Computed values

| formula | space group | system | theory | result |
|---|---|---|---|---|
| HgAsP | #33 | - | r2SCAN+rVV10 | formation enthalpy 0.04 eV per atom |
| PbSn2GeTe4 | #8 | temperature: 600, bands: hse06, carriers: holes, doping: 19 | phonons at Γ and the response to a field (r2SCAN+rVV10) | static dielectric constant used in AMSET 166.6; effective polar-optical-phonon (POP) energy 16 meV |